Computed values

r²SCAN gives Na2N3I [#127] (remark: doubtful) an orientationally averaged effective hole mass (harmonic average) of 0.784 mₑ. r2SCAN+D4 gives CaCdO2 [Pnma] an orientationally averaged effective hole mass (harmonic average) of 1.458 mₑ. r²SCAN gives Ag2Na4PSb [#38] an orientationally averaged effective hole mass (harmonic average) of 0.516 mₑ. r²SCAN gives Pb4CdS2Se3 [#44] (remark: doubtful) an orientationally averaged effective hole mass (harmonic average) of 0.730 mₑ. r²SCAN predicts that Al4Ca2SeS7 [#6] has an orientationally averaged effective hole mass (harmonic average) of 0.761 mₑ, a Γ-point frequency of the computational cell's topmost phonon branch of 519.0 cm⁻¹ and an alloy formation enthalpy from the Cccm parent compounds CaAl2Se4 and CaAl2S4 of 4.669 meV atom⁻¹. GGA-PBEsol gives Ca2InPN4 [Pmn21] an orientationally averaged effective hole mass (harmonic average) of 2.134 mₑ. GGA-PBEsol predicts that PoGa2Te4 [I4/m] has an orientationally averaged effective hole mass (harmonic average) of 0.400 mₑ, a Hill shear modulus of 18.92 GPa, a Hill Young's modulus E_H of 44.03 GPa, an elastic constant C11 of 47.85 GPa and an elastic constant C12 of 1.47 GPa. r²SCAN gives Sb4Se4Br3Cl [#156] an orientationally averaged effective hole mass (harmonic average) of 0.897 mₑ. GGA-PBEsol gives Mg2Hg2Se3Te [#115] (remark: doubtful: the gap is so narrow that the bands may be inverted) an orientationally averaged effective hole mass (harmonic average) of 0.096 mₑ. GGA-PBEsol gives Au2RbCsI2F4 [#8] (remark: doubtful) an orientationally averaged effective hole mass (harmonic average) of 2.139 mₑ. SCAN gives Pb3MgO4 [#215] an orientationally averaged effective hole mass (harmonic average) of 1.002 mₑ. DFT-LDA predicts that RbCsTe [#131] has an orientationally averaged effective hole mass (harmonic average) of 1.822 mₑ, a Hill shear modulus of 3.71 GPa, a Hill Young's modulus E_H of 10.39 GPa, a Poisson's ratio ν_H in the Hill approximation of 0.401 and an aggregate compressional wave velocity V_P of 2.405 km s⁻¹. r2SCAN+SOC gives TiCu2Ag2Te4 [#121] an orientationally averaged effective hole mass (harmonic average) of 0.509 mₑ. DFT-LDA predicts that Li2MgCl2Br2 [Cmmm] (remark: doubtful) has an orientationally averaged effective hole mass (harmonic average) of 0.862 mₑ. DFT-LDA predicts that InYAgNaI6 [#146] has an orientationally averaged effective hole mass (harmonic average) of 1.404 mₑ and an alloy formation enthalpy from the R3 parent compounds Na2YInI6 and Ag2YInI6 of 5.244 meV atom⁻¹. PBEsol+U gives Zn2GeSiP4 [#82] an orientationally averaged effective hole mass (harmonic average) of 0.290 mₑ. GGA-PBEsol gives WCa2O5 [#5] (remark: doubtful) an orientationally averaged effective hole mass (harmonic average) of 2.330 mₑ. LDA+SOC predicts that AlIn2P2As [#156] has an orientationally averaged effective hole mass (harmonic average) of 0.144 mₑ. r²SCAN predicts that IrCo3Sb4Te4 [#146] (remark: doubtful) has an orientationally averaged effective hole mass (harmonic average) of 0.306 mₑ. DFT-LDA predicts that ZrIrSb [F-43m] has an orientationally averaged effective hole mass (harmonic average) of 0.367 mₑ. GGA-PBEsol predicts that K2Mg2SbP [P21/m] (2 + 2 superlattice) has an orientationally averaged effective hole mass (harmonic average) of 0.601 mₑ, a Hill shear modulus of 16.78 GPa, a Hill Young's modulus E_H of 41.31 GPa, a Poisson's ratio ν_H in the Hill approximation of 0.231, an aggregate compressional wave velocity V_P of 4.165 km s⁻¹ and a speed of sound (shear waves, polycrystal) of 2.464 km s⁻¹. GGA-PBEsol predicts that RbGeH3 [#11] has an orientationally averaged effective hole mass (harmonic average) of 1.259 mₑ, a Hill shear modulus of 7.39 GPa, a Hill Young's modulus E_H of 18.70 GPa, a Γ-point frequency of the computational cell's topmost phonon branch of 1743 cm⁻¹, a Poisson's ratio ν_H in the Hill approximation of 0.265 and an aggregate compressional wave velocity V_P of 2.754 km s⁻¹. r²SCAN predicts that SnHgLi2SSe3 [#8] has an orientationally averaged effective hole mass (harmonic average) of 0.455 mₑ, a Hill shear modulus of 14.83 GPa, a Hill Young's modulus E_H of 39.12 GPa, a Poisson's ratio ν_H in the Hill approximation of 0.319 and an aggregate compressional wave velocity V_P of 3.361 km s⁻¹. GGA-PBEsol predicts that ordered SrS0.25Se0.75 [#47] has an orientationally averaged effective hole mass (harmonic average) of 0.426 mₑ, a Hill shear modulus of 30.46 GPa, a Hill Young's modulus E_H of 75.20 GPa, a Poisson's ratio ν_H in the Hill approximation of 0.234 and an aggregate compressional wave velocity V_P of 4.446 km s⁻¹. GGA-PBEsol predicts that MgHgZn2Se4 [P-4m2] has an orientationally averaged effective hole mass (harmonic average) of 0.204 mₑ, a Hill shear modulus of 20.02 GPa, a Hill Young's modulus E_H of 53.73 GPa, an elastic constant C11 of 89.35 GPa and an elastic constant C12 of 30.77 GPa. r²SCAN gives YCd2AsO6 [#146] an orientationally averaged effective hole mass (harmonic average) of 2.797 mₑ. DFT-LDA gives RuZrBr6 [#157] (remark: doubtful) an orientationally averaged effective hole mass (harmonic average) of 6.054 mₑ. GGA-PBEsol predicts that AuYOS [#67] (remark: doubtful) has an orientationally averaged effective hole mass (harmonic average) of 0.284 mₑ. DFT-LDA gives InZnCsBr5Cl [#1] (remark: doubtful) an orientationally averaged effective hole mass (harmonic average) of 1.984 mₑ. r2SCAN+D3(BJ) predicts that ordered AlP0.8Sb0.2 [#8] has an orientationally averaged effective hole mass (harmonic average) of 0.350 mₑ. GGA-PBEsol predicts that CaSeO4 [#82] (remark: doubtful) has an orientationally averaged effective hole mass (harmonic average) of 7.018 mₑ. HSE gives Sr4BaN2Te2 [#12] (remark: doubtful) an orientationally averaged effective hole mass (harmonic average) of 2.019 mₑ.